DD-r2SCAN gives a Ga substitutional on Si in β-silicon nitride (charge-state-specific ground-state geometry) (remark: not checked against measurements) a lowest principal value of the elastic dipole (positive if it expands the crystal) (charge -1, Fermi level at the valence band top) of 8.8 eV, a middle principal value of the elastic dipole (positive if it expands the crystal) (charge -1, Fermi level at the valence band top) of 11.6 eV and a highest principal value of the elastic dipole (positive if it expands the crystal) (charge -1, Fermi level at the valence band top) of 12.6 eV.

r2SCAN+rVV10 predicts that a freestanding (010)-oriented HfO2 thin film 2 cation layers thick, cut from the ferroelectric orthorhombic Pca2_1 phase (polar axis along c, in-plane lattice parameters relaxed, areas refer to the as-cut cell, clean surfaces) (remark: not checked against measurements; the film left that phase as it relaxed, and what it became depends on the search) has a mean bond length of O bound to 2 cations (at the surface) of 1.95 Å, a mean Bader charge of O bound to 2 cations (at the surface) of -1.20 e, a mean bond length of O bound to 4 cations (at the surface) of 2.21 Å and a mean Bader charge of O bound to 4 cations (at the surface) of -1.36 e.